Computed values

crystal; space group; case; method; result
Gd6WO12; R-3, no. 148; -; r²SCAN; total magnetic moment per atom 0.00 Bohr magnetons per atom
HfNiAl (11-20) surface; P-62m, no. 189; no spin; r²SCAN; specific surface energy 2.23 J m-2
Mo2AlSi3 (001) surface; P4mm, no. 99; -; r²SCAN; "E_ads of H2O (r2SCAN) -0.65 eV; E_ads of NH3 (r2SCAN) -0.92 eV; E_ads(H2O) − E_ads(NH3) (r2SCAN) 0.269 eV"
Ge3N4; P31c; Ga on Ge's site; r2SCAN, against HSE06's band edges; "acceptor ionisation energy (EA − EV) 0.97 eV; depth of the defect's deepest level from the nearer band edge 0.97 eV"
WSi (001) surface; P4/nmm, no. 129; -; RPBE; "hydrogen adsorption energy calculated with the RPBE functional -0.42 eV; RPBE-calculated adsorption energy E_ads for OH -0.992 eV; ΔE_H* − ΔE_OH* from RPBE 0.57 eV"
TaWB (041) surface; Cmcm, no. 63; -; r²SCAN; specific surface energy 3.70 J m-2
TbFe2B2; I4/mmm; -; r²SCAN; "density 8.09 g cm⁻³; energy relative to competing phases 47 meV/atom; density of states at the Fermi energy 0.33 per eV per atom"
KLaPdO3; C2/m, no. 12; -; r²SCAN; "density 5.74 g cm⁻³; energy relative to competing phases -15 meV/atom; cohesive energy (E_coh) 5.08 eV per atom"
CaBe2Ge2-type CeNi2As2 (101) surface; -; -; r²SCAN; specific surface energy 1.10 J m-2
Sc2MoO6; P321; -; r2SCAN+U, without spin-orbit coupling, averaged at 300 K, over all directions; avg. mh* 5.69 m_e
Sr2Zr3O8; C2/m; -; r²SCAN; heat of formation -3.57 eV per atom
FePtSb4; P2/m, no. 10; -; r²SCAN; mean energy for a set of vacant lattice sites 2.15 eV